formula  system  method  remark  result
clean Rh(111) surface  C atom (in C2H6In; bonded to 3 H and In; one of 2 alike) of the adsorbed product of the step InMe3 → InMe2* + Me*, coverage 1.01 per nm²  RPBE ΔSCF on r2SCAN+rVV10 geometries  its lab check passed, but had no case like this; the product may have lower forms  C 1s core-level binding energy (CLBE, Fermi-level reference, aligned to one measured peak) 282.89 eV
H-passivated Si(100)-2×1 with each dimer atom bonded to one H  inhibitor layer of butylphosphonic acid (bound by BuPO3H2 + H* → PC4H10O3* + H2), 1.18 nm² cell  r2SCAN+rVV10  this method missed its lab check on layers' densities and losses; this layer may not form  coverage-dependent reaction energy per added molecule (0 to 0.8 molecules per nm²) -1.17 eV; coverage-dependent reaction energy per added molecule (0.8 to 1.7 molecules per nm²) -1.64 eV; coverage-dependent reaction energy per added molecule (1.7 to 2.5 molecules per nm²) -1.69 eV; coverage-dependent reaction energy per added molecule (2.5 to 3.4 molecules per nm²) -1.59 eV; coverage-dependent reaction energy per added molecule (3.4 to 4.2 molecules per nm²) -1.85 eV; coverage-dependent reaction energy per added molecule (4.2 to 5.1 molecules per nm²) -1.23 eV
clean Co(0001) surface  MoO2Cl2 adsorbed on a full inhibitor layer of ethanol (bound by EtOH → C2H5O* + ½ H2; 5.4 per nm²), 1.47 nm² cell  r2SCAN+rVV10  not checked against measurements; it binds more strongly between the inhibitors; the adsorbed precursor is ionized, so this holds only at about one per cell  molecular adsorption energy (negative if bound) -0.82 eV
amorphous MoO3 slab model of molybdenum native oxide with 4.1 OH/nm² compared to an amorphous SiO2 slab with 4.1 OH/nm²  initial uptake of HfCl4 after the inhibitor (dimethylamino)trimethylsilane (100 Pa; a full layer wherever it stays), precursor at 10 Pa  transition-state theory on r2SCAN+rVV10 (no better than guessing on published processes)  this method missed its lab check on sticking probabilities; first steps on ideal surfaces, not a film's selectivity; one patch of a glass that a learned potential made; the slab has a lower form; this approach missed its lab check on selectivity; uptake on SiO2 may be too high; uptake on oxidised Mo is rough  log₁₀ of the uptake selectivity ratio, oxidized Mo over SiO2, at 150 °C 9.5